| Crystal | Functional | Shortest bond from adsorbate C to surface Ru [Å] | Longest C-C bond length within the adsorbate [Å] | C-H bond length within the adsorbate [Å] |
|---|---|---|---|---|
| CH2C(C)C adsorbed on Ru(0001) | rev-vdW-DF2 | 1.99 | 1.50 | 1.10 |